## chlorinated (-111) facet of m-HfO<sub>2</sub> carrying 9.2 Cl per square nanometre, reaction Hf(OCH3)4* → Hf vacancy + Hf(OCH3)4(g) at a top Hf atom (originally bonded to 4 O and 3 Cl), lateral cell area of 1.31 nm²
ωB97M-V//r2SCAN+rVV10 results
remark: not checked against measurements; a state may be metastable; includes the strain of a crowded layer; may include a rearrangement of the surface
E<sub>des</sub>(etch product): 3.93 eV